Simulation summary

PBE0 gives Sr3Sb2O8 [R-3m, rhombohedral] a theoretical minimum direct energy gap of 5.236 eV.
HSEsol gives In2P2SnO8 [P-3, trigonal] a theoretical minimum direct energy gap of 3.798 eV.